Computed values

crystal  system  theory  remark  result
undercoordinated Si atom with three C neighbours near the interface of 4H-SiC/SiO2 on the polar faces of the 4H-SiC  0.8 Å into the 4H-SiC from interface 1, the Si face, (0001), of 4H-SiC against SiO2, total charge 0, reaction: Si• + NH3 → Si-NH2 + H  HISS  one path at one site in one model; an end point may not be fully relaxed; the path dips below its start; not checked against measurements  IS energy referenced to the separated reactants, neutral dangling bond and gas-phase NH3 0.31 eV
Ga dangling bond back-bonded to three N atoms near the interface of SiO2 on the polar faces of GaN  0.7 Å into the GaN from interface 1, the Ga face, (0001), of GaN against SiO2, total charge 0, reaction: Ga• + NH3 → Ga-NH2 + H  HSE06  one path at one site in one model; the dangling bond's spin starts on another atom; the released atom ends up bonded, not free; not checked against measurements  IS energy referenced to the separated reactants, neutral dangling bond and gas-phase NH3 -0.65 eV; energy of the transition state with respect to the neutral dangling bond plus free NH3 0.74 eV; energy of the reaction-path end point relative to the neutral dangling bond and NH3 at infinite separation 0.71 eV
an As dangling bond (backed by one As, one Ga and one In) near the interface of Al2O3 on As-terminated In0.5Ga0.5As(001)  1.4 Å into the In0.5Ga0.5As from interface 2, the lower As-terminated (001) face of In0.5Ga0.5As against Al2O3, total charge 0, reaction: As• + NH3 → As-NH2 + H  RPBE  one path at one site in one model; the bonds that change differ from those named; the released atom ends up bonded, not free; not checked against measurements  IS energy referenced to the separated reactants, neutral dangling bond and gas-phase NH3 -0.01 eV; energy of the transition state with respect to the neutral dangling bond plus free NH3 0.87 eV
•Si≡SiO2 dangling-bond center close to the interface between SiO2 and (110)-oriented Si0.75Ge0.25 biaxially strained to Si  1.4 Å into the amorphous SiO2 from interface 1, total charge 0, reaction: Si• + NH3 → Si-NH2 + H  RPBE  one path at one site in one model; the released atom ends up bonded, not free; an end point may not be fully relaxed; not checked against measurements  IS energy referenced to the separated reactants, neutral dangling bond and gas-phase NH3 1.03 eV